Task: estimate the ωB97M(2)//PBE0-D3(BJ) result for the gas-phase reaction SiMe3(OEt) → SiHMe3 + MeCHO (remark: not checked against measurements).
Answer: enthalpy of reaction at 298 K 166.1 kJ/mol

Task: estimate the transition-state theory on optB88-vdW//r²SCAN+rVV10 result for p-toluidine adsorbed on bare (0001) face of ruthenium (1.01 nm² cell) (remark: not checked against measurements).
Answer: Arrhenius E_des for intact molecular desorption at 250 °C 2.86 eV, log10 of the rate constant for non-dissociative desorption in s⁻¹ at 150 °C -14.1, log10 of the rate constant for non-dissociative desorption in s⁻¹ at 250 °C -7.6, log10 of the rate constant for non-dissociative desorption in s⁻¹ at 350 °C -3.2 and log10 of the rate constant for non-dissociative desorption in s⁻¹ at 450 °C 0.0

Q: What does r²SCAN with semicore states give for an O atom (bonded to 2 In and 1 Ga at 1.82 to 2.15 Å) in amorphous In-Ga-Zn oxide (In:Ga:Zn = 2:1:3) (defect-free, quenched sample 1) (remark: such values missed their lab check; a learned potential made the glass)?
A: The oxygen-17 quadrupolar coupling C_Q is 5.56 MHz.

Task: estimate the PBE0-D3(BJ) result for the gas-phase reaction Al(C2H5)2I → Al(C2H5) + CH3CH2I (remark: not checked against measurements).
Answer: enthalpy of reaction at 298 K 304.7 kJ/mol and ΔrS(298 K, 1 bar) 163 J/(mol K)

Q: What does transition-state theory on ωB97M-V//r²SCAN+rVV10 give for the reaction O-H* + Mo(NtBu)2(NMe2)2 → O-Mo(NtBu)2(NMe2)* + HNMe2 (Mo(NtBu)2(NMe2)2 = bis(tert-butylimido)bis(dimethylamido)molybdenum) at a full inhibitor layer of bis(dimethylamino)dimethylsilane (bound by SiMe2(NMe2)2 + H* → SiC4H12N* + C2H7N; 2.1 per nm²) on amorphous SiO2 with 4.1 OH/nm² (1.45 nm² cell, gas at 10 Pa) (remark: not checked against measurements; from a constrained structure, not a true saddle; one patch of a glass that a learned potential made; the slab has a lower form; with estimated vibrations)?
A: The Ea(from adsorbed state, 250 °C) in the Arrhenius rate law is 0.68 eV, the log10(k/s⁻¹) from the adsorbed state at 250 °C is 1.2, the common logarithm of the rate coefficient for the reverse process (per second) at 250 °C is 6.4 and the base-10 logarithm of the reactive sticking coefficient, 250 °C is -10.9.

Task: estimate the PBEsol at r²SCAN's lattice result for the complex formed by a vanadium-on-Si substitution and a F interstitial in 4H-CSi (space group P6_3mc) (4H polytype, charge +1, Cs symmetry) (remark: further local modes may be missing).
Answer: F-C bond distance at the defect site 1.454 Å

Task: estimate the ωB97M-V/SMD//B3LYP-D4 result for Si-Si cleavage by HF2⁻(aq) in SiGe modeled as the Si(GeH3)2(OH)-SiH3 cluster (3 further explicit waters, etchant at 1 mol/L, associative path) (remark: this method missed its lab check).
Answer: ΔG(separated reactants → reactant complex) at 25 °C 18.9 kJ/mol, Gibbs energy change at 25 °C on going from the separated reactants to transition state 1 (Si-F formation accompanied by 2 H transfers) 52.7 kJ/mol, ΔG(INT1, adduct) at 25 °C relative to separated reactants 34.7 kJ/mol, ΔG(separated reactants → TS2) for Si–Si bond cleavage at 25 °C 74.6 kJ/mol, G_rel of intermediate 2 after bond scission and attachment of a new group to the center (25 °C, reference: separated reactants) 67.4 kJ/mol and Gibbs free energy change from the separated reactants to the product complex at 25 °C -98.6 kJ/mol

Task: estimate the ωB97M-V/SMD//B3LYP-D4 with no outer waters result for the PtCl2(OH)4²⁻ ion in water solution (octahedral, singlet).
Answer: IAO net charge q(Pt) 1.56 e, mean IAO ligand charge ⟨q(Cl)⟩ -0.61 e, average OH ligand charge (IAO) -0.59 e and intrinsic atomic orbital (IAO) charge of the most positive hydrogen 0.374 e

Q: What does LAK give for P7Pd9Zr5 (space group Amm2) (r2SCAN structure, axes a < c < b)?
A: The ballistic-limit conductance per cross-sectional area, current crossing the (111) plane is 0.151 ×10¹⁵ S/m².

Q: What does optB88-vdW//rev-vdW-DF2 give for the dissociation of adsorbed CH2 into adsorbed CH and H on Ni(111) (remark: not checked against measurements)?
A: The ΔrE for separately adsorbed species is -0.36 eV.

Q: What does DFT-HSE06 give for a vanadium-on-Ga substitution in GaInO4Zn (space group P2/m) (with its cations ordered, in its lowest form at each charge) (remark: not checked against measurements)?
A: The V_rel (q = +2, EF = VBM) is 6.1 Å³, the ΔV_rel (q = +2, EF = EC) is 13.5 Å³, the ∂E^f/∂ε_biax, (001) plane, tensile ε > 0, q = +2, EF = VBM is 118 meV/% and the dE_f/dε (uniaxial stress ∥ [100], tensile ε > 0, q = +2, EF = E_VBM) is 16 meV/%.

Q: What does HSE06 on r²SCAN+rVV10 geometries give for perovskite SrSnO3 (stress-free, space group Pnma) (remark: not checked against measurements)?
A: The calculated band gap is 3.63 eV.

Task: estimate the DFT-PBEsol result for TiO2 anatase ((112) film at -2% biaxial strain, space group C2/c, the ideal anatase cell's axes a ≤ b) (remark: not checked against measurements).
Answer: a-axis lattice constant 3.759 Å, cell length b 3.759 Å, c-axis length 9.454 Å, volume per formula unit 33.36 Å³ and maximum deviation of the cell angles from 90° 2.0 °

Task: estimate the PBEsol ΔSCF on r²SCAN+rVV10 geometries result for a Cl atom (bonded to Hf; one of 2 alike) of intact adsorbed HfCl4 on hydroxylated monoclinic HfO2(-111), with 2.3 terminal OH and 2.3 bridging OH per nm² (coverage 0.76 per nm²) (remark: not checked against measurements; partly dissociated, with a bond stretched by over 18%; at best metastable, as a reacted form is lower; a bond of the surface opens).
Answer: ΔBE(Cl 2p3/2) vs. Cl bonded to Hf in HfCl4(g) -2.91 eV

Q: What does HSE06 ΔSCF give for an O atom (bonded to 2 Si at 1.64 Å with an angle of 129°; 3.0 Å from the defect's centre; 1.5 Å into the amorphous SiO2 from the Si/SiO2 interface at the channel's upper face) at a Si dangling bond (backed by three Si, a centre of the Pb family) (charge 0; spin moment 1 μB; 0.9 Å into the Si from the Si/SiO2 interface at the channel's upper face) in a stack of HfO2 on SiO2/Si(110) (remark: atoms' shifts narrowly missed their lab check; one small model of the interface; the mean of any spin-split line)?
A: The O 1s core-level shift (CLS) referenced to the mean binding energy within the a-SiO2 on the channel's upper side in the absence of the defect is -0.49 eV.

Task: estimate the LAK ΔSCF on r²SCAN geometries result for a Zn atom (neighbours O at 1.92, 1.94 and 2.09 Å; H at 1.76 Å; nearest metal Zn at 2.95 Å; 1.76 Å from the defect) at an O vacancy holding two H (charge +2; as one H on metal and a hydroxyl; the missing O was bonded to 3 In and 1 Zn; nearest metals Zn at 2.1 Å, In at 2.1 Å, In at 2.2 Å, In at 2.7 Å and Zn at 2.8 Å) in a-In-Zn-O (cation ratio In:Zn = 1:3) (remark: not checked against measurements; a learned potential made the glass; without the cell's charged background, about 0.2 eV higher per unit of positive charge).
Answer: Zn 2p BE shift vs. mean Zn BE of the defect-free film 0.23 eV

Q: What does PBEsol on r²SCAN geometries give for an Cu atom dissolved interstitially in amorphous Ta2O5 (charge +2, Fermi level at mid-gap, mean over cells' lowest sites) (remark: not checked against measurements; a learned potential made the glass)?
A: The E_sol (ref. bulk Cu) is 0.55 eV and the dissolution energy with respect to a free Cu atom is -3.53 eV.

Task: estimate the r²SCAN+rVV10 result for the reaction N-H* + SiMe3(NMe2) → N-SiMe3* + HNMe2 (SiMe3(NMe2) = (dimethylamino)trimethylsilane) on (0001)-oriented β-Si3N4 surface exposing 6.0 Si-H sites/nm² and 6.0 NH sites/nm² (1.50 nm² cell) (remark: not checked against measurements).
Answer: ΔE_rxn (separated reactants → adsorbed products) -0.03 eV, ΔEr for non-interacting reactants going to non-interacting products 0.30 eV and desorption energy of the gaseous by-product 0.33 eV

Q: What does HSE06 on r²SCAN geometries give for an O atom (neighbours In at 2.09 Å (which has 5 O), In at 2.15 Å (6 O), In at 2.36 Å (5 O), In at 2.41 Å (5 O); 3.05 Å from the defect) at an O vacancy (charge +1; the missing O was bonded to 2 In and 2 Zn; nearest metals In at 2.0 Å, Zn at 2.0 Å, In at 2.5 Å, Zn at 2.7 Å and Zn at 3.1 Å) in amorphous phase of In-Ga-Zn-O with 5:1:6 cation stoichiometry (remark: not checked against measurements; a learned potential made the glass; it may ionize in a larger cell; this form is never the stable one in HSE06)?
A: The isotropic component of the ¹⁷O hyperfine tensor is -105 MHz, the principal value of A(¹⁷O) with the smallest magnitude is -97.0 MHz, the principal value of A(¹⁷O) with the second-largest magnitude is -98.0 MHz and the principal value of A(¹⁷O) with the largest magnitude is -119 MHz.

Task: estimate the ωB97M-V//ωB97X-D3(BJ) result for the gas-phase dissociation SiF4(PMe3)⁺ (in loosely held pieces) → SiF4⁺ + PMe3 (remark: not checked against measurements).
Answer: dissociation energy (T = 0 K) 7.45 eV

Q: What does harmonic transition-state theory on optB88-vdW//rev-vdW-DF2 give for W(CH3)2(ads) → W(CH2)(CH3)(ads) + H(ads) on Si-terminated tetragonal WSi2(112) (remark: the same calculation in rev-vdW-DF2 missed its lab check on barriers; the barrier may be too low, as DFT didn't follow the whole path)?
A: The log10 of the forward rate constant in s⁻¹ at 200 °C is 7.1, the log10 of the forward rate constant in s⁻¹ at 300 °C is 8.1, the log10 of the forward rate constant in s⁻¹ at 400 °C is 8.9 and the base-10 logarithm of the per-site reverse rate constant in s⁻¹ at 300 °C and unit coverages is 3.9.

Q: What does LDA on r²SCAN+rVV10 geometries give for a ferroelectric o-phase (Pca21) Hf0.5Zr0.5O2 (111) layer between two grounded Ru (0001) contacts (6 cation planes thick, ordered alloy, hcp Ru strained to fit the film, abrupt single-domain model, polarization counted from cubic fluorite, with Nb in place of all the outermost cations and 1/2 O added for each outermost cation at its top interface) (remark: not checked against measurements)?
A: The difference in average electron barrier height of the two interfaces (polarization up minus down) is 0.09 eV and the energy difference between polarization states (up minus down) is -0.67 J m-2.

Q: What does TASK on r²SCAN geometries give for 3C-SiC (space group F-43m) with 1.56% of the C atoms replaced by Al (7.6×10²⁰ cm⁻³) (periodic array of neutral dopants, at the undoped r2SCAN lattice, no spin-orbit coupling) (remark: not checked against measurements)?
A: The calculated doping-induced change in the separation of the host-like conduction and valence band edges is 0.124 eV.

Q: What does LAK on r²SCAN geometries give for an O atom (bonded to 1 In, 1 Ga and 1 Zn at 1.80 to 2.08 Å) in amorphous phase of In-Ga-Zn-O with 2:2:1 cation stoichiometry (defect-free, quenched sample 8) (remark: such values missed their lab check; a learned potential made the glass)?
A: The oxygen-17 quadrupolar coupling C_Q is 4.80 MHz.